## Pt2AgZn in Pmm2
DFT-r2SCAN results
formation energy: -0.22 eV per atom

## CuCNSe in No. 160
DFT (LDA) results
formation energy: 0.29 eV per atom